Within hybrid DFT (HSE06), the lanthanum manganese silicide LaMnSi (space group #129) is found to have a net magnetic moment of 0.00 μB per atom. In the lab, LaMnSi (P4/nmm) shows a saturation moment per atom of 0.08 μB (PbFCl type).
Within DFT (r2SCAN), BeAl2SiO6 (space group P21/c) is found to have a net magnetic moment of 0.00 μB per atom.
AlCuSTe (space group #24) was studied in hybrid DFT (HSE06), where its net magnetic moment equals 0.00 μB per atom.
the calcium lanthanum oxide Ca₅La₂O₈ (space group #71) was studied in DFT (r2SCAN), where its net magnetic moment equals 0.00 μB per atom.
Within DFT (r2SCAN), HfGa₂Al intermetallic (space group #119) is found to have a net magnetic moment of 0.00 μB per atom.
ZrPt₅Al intermetallic (space group #12) was studied in DFT (r2SCAN), where its net magnetic moment equals 0.00 μB per atom.
kotulskite (palladium monotelluride) was studied in r2SCAN+rVV10, where its net magnetic moment equals 0.00 μB per atom.
Within DFT (r2SCAN), hexagonal YAlO3 (space group P63/mmc) is found to have a net magnetic moment of 0.00 μB per atom.
Within DFT (r2SCAN), B₄In₃K₂N₄SbSr (space group #156) is found to have a net magnetic moment of 0.00 μB per atom.
Within HSEsol, Ag₇As₁₆CuIn₂₄Se₁₆ (space group #111) is found to have a net magnetic moment of 0.00 μB per atom.
HgOS (space group #40) was studied in r2SCAN+rVV10, where its net magnetic moment equals 0.00 μB per atom.
Within r2SCANh, Ba₂₂HgO₄₈PbW₈ (space group #2) is found to have a net magnetic moment of 0.00 μB per atom.
Within DFT (r2SCAN), Na₂CaPt₂ intermetallic (space group #139) is found to have a net magnetic moment of 0.00 μB per atom.
ZrPdAs (space group Pmmn) was studied in DFT (r2SCAN), where its net magnetic moment equals 0.00 μB per atom.
Within DFT (r2SCAN), the potassium zinc molybdenum oxide K₄Zn₅Mo₆O₂₅ (space group #146) is found to have a net magnetic moment of 0.00 μB per atom.
Within DFT (r2SCAN), the cesium zirconium niobium arsenide Cs₃ZrNbAs₄ (space group #19) is found to have a net magnetic moment of 0.00 μB per atom.